defect chalcopyrite zinc indium telluride by r²SCANh => theoretical least direct gap 1.85 eV, density 5.59 g/cm³ [experimental value: smallest direct gap 1.87 eV (reflectivity), density 5.83 g/cm³ (defect chalcopyrite)]
BaSrHf2Te6 (Pmc21, no. 26) by DFT-HSE06 => theoretical least direct gap 0.26 eV
ilmenite potassium metaantimonate by DFT-HSE06 => theoretical least direct gap 4.59 eV
BaZrWO6 (P6322, no. 182) by DFT-HSE06 => theoretical least direct gap 4.86 eV